DFT results

## SiBrI(ads) → SiBr(ads) + I(ads) on Si-terminated C54-phase TiSi2(111)
optB88-vdW//rev-vdW-DF2 results
remark: the same calculation in rev-vdW-DF2 missed its lab check; no saddle, as the path falls straight to the products
ΔE_max of the proposed path vs. adsorbed reactant: 0.41 eV

## reaction MoO2(acac)2(g) → Mo(s) + 2 C2H2(g) + 6 CO(g) + 5 H2(g), acac: acetylacetonate
r2SCAN+rVV10//rev-vdW-DF2 results
remark: this method missed its lab check, putting depositions too far uphill
reaction energy without zero-point or thermal corrections: 16.47 eV
reaction free energy at 200 °C with each gas at 1 bar: 6.51 eV
reaction free energy at 300 °C with each gas at 1 bar: 4.78 eV
reaction free energy at 400 °C with each gas at 1 bar: 3.04 eV

## gas-phase dissociation CrO2HEt → Cr(O)HEt + O
r2SCAN-D4//ωB97X-D3(BJ) results
remark: not checked against measurements; the double hybrid and the other functionals disagree
BDE(0 K): 5.79 eV

## Mo(NH)F* → MoF* + NH* on the Mo/N-terminated β-Mo2N(001) surface
harmonic transition-state theory on rev-vdW-DF2 results
remark: this method missed its lab check on barriers; the barrier may be far too high, as the path may not begin at the reactant's lowest pose
log10 k_fwd (s⁻¹) at 200 °C: 0.9
log10 k_fwd (s⁻¹) at 300 °C: 3.2
log10 k_fwd (s⁻¹) at 400 °C: 4.7
log10 k_b (s⁻¹ per site, unit coverages) at 300 °C: 6.2